First-principles data

At the N12 level, ZrSeS [P-4m2, No. 115] shows a volume of 23.9 Å³ per atom. According to vdW-DF3-opt2, Ta3O8 [Pmma, No. 51] has a density of states within about 0.4 eV of the Fermi level of 0.415 states/eV per atom.